Simulation summary

## wurtzite AlN with Be on 4.17% of the cation sites and Ti on 4.17% of the cation sites, stress-free, one quasi-random Al44Be2Ti2N48 cell, single domain
r2SCAN+rVV10 results
remark: not checked against measurements
elastic constant C11: 395 GPa
elastic constant C12: 140 GPa
elastic constant C13: 112 GPa
elastic constant C33: 362 GPa
elastic constant C44: 119 GPa

## polar Pca2₁ HfO2 with cation-site fractions of 3.12% Sr and 3.12% W, zero stress, single Hf30SrWO64 SQS, single domain, axis 1 ∥ long axis, axis 3 ∥ P (fluorite reference)
r2SCAN+rVV10 results
remark: not checked against measurements
elastic constant C11: 366 GPa
elastic constant C22: 398 GPa
elastic constant C33: 382 GPa
elastic constant C23: 130 GPa
elastic constant C13: 107 GPa
elastic constant C12: 143 GPa